First-principles data

Compound	Space group	Theory	Result
BiV5O10	C2/m	r2SCAN+U	net magnetization 0.44 μB/atom
NaO$_6$PtPu	P-31c, #163	DFT (r2SCAN)	minimum Pt–O interatomic distance 2.01 Å; minimum Pu–O interatomic distance 2.02 Å; minimum Na–O interatomic distance 2.37 Å
AgHfRbTe$_3$	P2$_1$/m, #11	r2SCAN+rVV10 shifted to the HSE06 gap	refractive index for 589 nm light polarised parallel to the b-axis 3.00; refractive index at 589 nm in a direction 16° from the a axis 3.00; index of refraction at 589 nm for light polarized 37° from the c-axis 3.62
Pd$_{12}$Sc$_3$Zn	P4/mmm, #123	DFT (r2SCAN)	average volume per atom 15.4 Å³ per atom
NaPuCl5	C2/c, no. 15	r2SCAN+U	net magnetization 0.57 μB/atom
C12H9BrN2	P-1	r2SCAN+rVV10	VB1–VB2 splitting 0.03 eV
CrF$_8$Li$_2$Tl	Cmmm, #65	r2SCAN+U	ΔH$_f$ -2.74 eV atom⁻¹
AgAl$_3$Ca	Cmcm, #63	DFT (r2SCAN)	interband contribution to ε$_2$ at 0.5 eV 61; interband contribution to ε$_2$ at 0.75 eV 37; interband contribution to ε$_2$ at 1 eV 20; interband contribution to ε$_2$ at 1.25 eV 15; interband contribution to ε$_2$ at 1.5 eV 19; interband contribution to ε$_2$ at 2 eV 22
In$_3$Ti$_4$Zr$_2$	C2/m, #12	DFT (r2SCAN)	largest spin magnetic moment in an atom-centered sphere 0.83 μB
BaCu$_2$O$_8$P$_2$	P-1, #2	DFT (r2SCAN)	ΔH$_f$ -2.18 eV atom⁻¹
AcLa$_2$Rb$_3$Te$_6$	C2/m, #12	r2SCAN+rVV10	electron effective mass m$_e$* along the b direction 0.53 m₀; m$_e$* (3° from [100]) 0.54 m₀; effective electron mass at 3° to the ab-plane normal 0.68 m₀
Mo$_3$Se$_2$Te$_4$	P-6m2, #187	r2SCAN+rVV10	Se-site V$_{zz}$ -11.3 ×10²¹ V/m²; (V$_{xx}$ − V$_{yy}$)/V$_{zz}$ at the Se site 0.00
Sc$_3$Si	Pnma, #62	DFT (r2SCAN)	largest spin magnetic moment in an atom-centered sphere 0.34 μB; E(best non-AM order) − E(best AM order) -26 meV per magnetic atom
LaNaNbO$_6$Sc	C2/m, #12	DFT (r2SCAN)	minimum Nb–O interatomic distance 1.88 Å; minimum Sc–O interatomic distance 2.08 Å; minimum La–O interatomic distance 2.47 Å; minimum Na–O interatomic distance 2.53 Å
PtRhTe4	P2/m	r2SCAN+rVV10	Rh-site V$_{zz}$ 3.41 ×10²¹ V/m²; (V$_{xx}$ − V$_{yy}$)/V$_{zz}$ at the Rh site 0.31
CaSc$_2$Se$_4$Y	P2/m, #10	DFT (r2SCAN)	mean Bader charge on calcium atoms 1.41 e; mean Bader charge on yttrium atoms 1.72 e; mean Bader charge on scandium atoms 1.59 e; mean Bader charge on selenium atoms -1.58 e